DFT results

r²SCAN+rVV10 run on bulk w-Al0.75Sc0.25N, ordered alloy with zigzag chains of the rarer cation, stress-free (remark: not checked against measurements) finished: edge a of its 16-atom cell = 6.427 Å, edge b of its 16-atom cell = 6.459 Å, edge c of its 16-atom cell = 4.997 Å